DFT results

r2SCAN run on NbTlZn2 (P4/mmm) finished: average volume per atom = 17.1 Å³/atom
PET-OMat-S (machine-learned potential) run on C2NbSc (P63/mmc) finished: bulk modulus = 201 GPa
HSE06 run on PtRhV10 (Pmma), superlattice with a 2 + 2 repeat finished: average volume per atom = 13.1 Å³/atom
r2SCAN run on B6Co2HfTi (Amm2), superlattice with a 1 + 1 repeat finished: calculated band gap = 0.00 eV
PET-MAD-S 1.6 (machine-learned potential) run on As2CdPb (I-42d) finished: average volume per atom = 29.9 Å³/atom
PBEsol run on AsCdFr (P-6m2) finished: average DOS within approximately ±0.4 eV of the Fermi level = 0.114 states/eV per atom, G_Hill = 15.73 GPa, Young's modulus (Voigt–Reuss–Hill average) = 39.68 GPa, C11 = 69.38 GPa, C12 = 29.97 GPa, C13 = 8.22 GPa
r2SCAN run on AsBaCoPRh (C222), superlattice with a 2 + 2 repeat finished: E_f = -0.86 eV/atom
r2SCAN run on CoIrTa (Pmma), superlattice with a 2 + 2 repeat finished: mass per unit volume = 17.12 g/cm^3, mean nearest-neighbor separation = 2.591 Å, lattice parameter a = 11.82 Å, b = 3.759 Å, c-axis length = 7.545 Å, average distance between Ir and its 12 nearest neighbours = 2.732 Å
PBEsol run on indium(I) sulfide (R-3m) finished: average DOS within approximately ±0.4 eV of the Fermi level = 0.332 states/eV per atom
optB88-vdW run on Hg2Pb2S3Se (R3m) (remark: doubtful: it includes the strain energy of another functional's geometry) finished: E_f = -0.51 eV/atom
r2SCAN run on NbPtSi (Pnma) finished: E_f = -0.86 eV/atom
vdW-DF run on LaCoIn2Bi (P4/mmm) finished: average DOS within approximately ±0.4 eV of the Fermi level = 0.818 states/eV per atom, G_Hill = 17.27 GPa, Young's modulus (Voigt–Reuss–Hill average) = 46.47 GPa, C11 = 105.4 GPa, C12 = 29.05 GPa, C13 = 28.23 GPa
HSE06 run on BaSrMg2P2H2 (P3m1), 1 + 1 superlattice finished: calculated band gap = 2.37 eV
HSE12 run on Ag2Cu2GaInSc2 (P-4m2), superlattice with a 1 + 1 repeat finished: Debye temperature (elastic) = 282.6 K
HSE06 run on fergusonite yttrium niobate finished: average distance between Y and its 8 nearest neighbours = 2.356 Å
r2SCAN run on Fe2MoTa4W (P4/mmm), superlattice with a 1 + 1 repeat (remark: doubtful) finished: average volume per atom = 15.7 Å³/atom